formula & symmetry & case & functional & remark & result \\
\hline
gas-phase dissociative electron attachment e⁻ + Ir(Me-amd)2 → Ir(Me-amd)⁻ (rearranged) + Me-amd & - & Me-amd: N,N'-dimethylacetamidinato & r²SCAN-D4//ωB97X-D3(BJ) & not checked against measurements; includes a large, rough spin-orbit shift & thermodynamic threshold energy at 0 K 4.12 eV \\
tetragonal CaNi2P2 & I4/mmm & (111) surface orientation, in-plane transport direction orthogonal to [1-10], no grain boundaries, purely diffuse surface scattering & r²SCAN + a Boltzmann size-effect model & not checked against measurements; its bulk resistivity comes from a calculation that missed its lab check & electrical resistivity at T = 295 K for a square cross-section interconnect line with 5 nm width 28.6 μΩ-cm; electrical resistivity at T = 295 K for a square cross-section interconnect line with 10 nm width 19.0 μΩ-cm; electrical resistivity at T = 295 K for a square cross-section interconnect line with 20 nm width 14.3 μΩ-cm \\
amorphous form of InGaZnO4 & - & O atom (bonded to 2 In, 1 Ga and 1 Zn; 2.94 Å from the defect) at an O vacancy holding one H (charge +1; as H on metal; the missing O was bonded to 1 In and 2 Ga; nearest metals Ga at 1.9 Å, Ga at 2.1 Å, In at 2.3 Å, Zn at 2.8 Å and Zn at 3.1 Å) & DFT-r2SCAN & not checked against measurements; a learned potential made the glass; includes a lasting rearrangement of the glass; without the cell's charged background, about 0.2 eV higher per unit of positive charge; with the core hole its sign may differ & initial-state O 1s core-level binding energy shift relative to the O average in the defect-free film -0.06 eV; defect-induced initial-state shift in the O 1s binding energy of the same atom -0.02 eV \\
borosilicate glass with 4 B per 15 Si and one extra Ga atom & - & charge +3 e, most stable site in each amorphous cell, cell-averaged & DFT-r2SCAN & the glass is a bond-switching model & q_Bader(Ga) 2.03 e; spin moment of the whole cell (N↑ − N↓) 0 Bohr magnetons \\